| Formula | Space group | Case | Method | Remark | Result |
|---|---|---|---|---|---|
| β-silicon nitride | P63/m | Rh-on-Si substitution, charge -1, spin 1, about C1 symmetry, nucleus: N with 2 Si at 1.67 to 1.68 Å and 1 Rh at 1.91 Å, 1.91 Å from the atom with the most spin | DD-PBE0 on HSE06 geometries | - | isotropic hyperfine parameter A_iso of ¹⁴N 7.74 MHz; dipolar hyperfine coupling T of ¹⁴N (A∥ = A_iso + 2T) -2.49 MHz; ¹⁴N NQCC -1.74 MHz; Voronoi atomic spin population ρ 0.190 electrons |
| c-boron nitride | - | Mn-on-B substitution, charge -1, spin 5/2, about Td symmetry, nucleus: N with 4 B at 1.56 to 1.59 Å, 3.0 Å from the atom with the most spin, mean of 12 alike | PBEsol on HSE06 geometries | - | isotropic hyperfine parameter A_iso of ¹⁴N 0.62 MHz; dipolar hyperfine coupling T of ¹⁴N (A∥ = A_iso + 2T) 0.21 MHz; ¹⁴N NQCC -0.21 MHz; Voronoi atomic spin population ρ 0.009 electrons |
| w-aluminum nitride | - | defect pair of a N interstitial and a N interstitial, charge -1, spin 1/2, about C1 symmetry, nucleus: N with 1 N at 1.33 Å and 3 Al at 1.90 to 2.04 Å, part of the defect and with the most spin | PBEsol on HSE06 geometries | - | isotropic hyperfine parameter A_iso of ¹⁴N 9.33 MHz; dipolar hyperfine coupling T of ¹⁴N (A∥ = A_iso + 2T) 24.1 MHz; ¹⁴N NQCC -4.79 MHz; Voronoi atomic spin population ρ 0.413 electrons |
| wurtzite GaN | P63mc | Cd on Ga's site next to Mn on Ga's site, charge +1, spin 1, about Cs symmetry, nucleus: N with 1 Mn at 1.74 Å, 2 Ga at 2.01 Å and 1 Cd at 2.28 Å, 1.74 Å from the atom with the most spin | PBEsol on HSE06 geometries | - | isotropic hyperfine parameter A_iso of ¹⁴N -1.45 MHz; dipolar hyperfine coupling T of ¹⁴N (A∥ = A_iso + 2T) -1.48 MHz; ¹⁴N NQCC 0.54 MHz; Voronoi atomic spin population ρ 0.044 electrons |
| sinoite (disilicon dinitride oxide) | - | defect pair of a N-on-O antisite and an O-on-N antisite, charge -1, spin 1/2, about C1 symmetry, nucleus: N with 3 Si at 1.72 to 1.75 Å, 1.75 Å from the atom with the most spin, the lower in isotropic coupling's size of 2 such | HSE | this charge is never the stable one | isotropic hyperfine parameter A_iso of ¹⁴N 24.5 MHz; dipolar hyperfine coupling T of ¹⁴N (A∥ = A_iso + 2T) 2.81 MHz; ¹⁴N NQCC -2.15 MHz; electric field gradient asymmetry parameter 0.20; Voronoi atomic spin population ρ 0.059 electrons; s-projected spin magnetization within the atom's PAW sphere 0.008 electrons |
| cubic yttria | Ia-3 | defect pair of a N-on-O substitution and an Y vacancy defect, charge +1, spin 1/2, on the Y site with 6 O at a mean 2.28 Å, about C1 symmetry, nucleus: N with 2 O at 1.36 Å and 2 Y at 2.87 to 2.94 Å, part of the defect and with the most spin | HSE | - | isotropic hyperfine parameter A_iso of ¹⁴N 43.2 MHz; dipolar hyperfine coupling T of ¹⁴N (A∥ = A_iso + 2T) 39.2 MHz; ¹⁴N NQCC 4.99 MHz; electric field gradient asymmetry parameter 0.31; Voronoi atomic spin population ρ 0.650 electrons; s-projected spin magnetization within the atom's PAW sphere 0.023 electrons |
| bixbyite indium(III) oxide | - | defect pair of a N-on-O substitution and a Sn-on-In substitution, charge +1, spin 1/2, on the In site with 6 O at a mean 2.18 Å, about C1 symmetry, nucleus: N with 1 Sn at 2.12 Å and 3 In at 2.17 to 2.51 Å, part of the defect and with the most spin | DD-PBE0 on HSE06 geometries | - | isotropic hyperfine parameter A_iso of ¹⁴N 23.7 MHz; dipolar hyperfine coupling T of ¹⁴N (A∥ = A_iso + 2T) 36.7 MHz; ¹⁴N NQCC 5.01 MHz; Voronoi atomic spin population ρ 0.830 electrons |